{"formula": "TiNi2Al", "sg": "Fm-3m", "xc": "PBEsol", "atomic volume [Å3/atom]": 12}
{"formula": "orthorhombic intermetallic Mg2YPd", "sg": "Cmcm, no. 63", "xc": "PET-OMat-S (machine-learned potential)", "atomic volume [Å3/atom]": 22}
{"formula": "NbMo2C3", "sg": "P-62c", "xc": "OFR2", "atomic volume [Å3/atom]": 11}
{"formula": "monoclinic thallium copper titanium selenide TlCuTiSe3", "sg": "P21/m, no. 11", "xc": "PET-OMAD-S (machine-learned potential)", "atomic volume [Å3/atom]": 22}
{"formula": "monoclinic SnTeO5", "sg": "C2/c, no. 15", "xc": "PBEsol", "atomic volume [Å3/atom]": 16}
{"formula": "monoclinic intermetallic Mo3WPt8", "sg": "C2/m, no. 12", "xc": "PBEsol", "atomic volume [Å3/atom]": 15}
{"formula": "monoclinic platinum palladium silicide PtPdSi2", "sg": "P21/m, no. 11", "xc": "r2SCAN", "atomic volume [Å3/atom]": 15}
{"formula": "monoclinic Ag2In2Te3Se", "sg": "C2, no. 5", "xc": "PET-MAD-S 1.6+D3(BJ) (machine-learned potential)", "atomic volume [Å3/atom]": 32}